Calculated properties

At the HSE06 level, Fr2Li3IBr4 [Cm, monoclinic] (remark: doubtful: it includes the strain energy of another functional's geometry) shows an energy of mixing from Fr2Li3I5 and Fr2Li3Br5 in the C2/m structure of 3.343 meV/atom.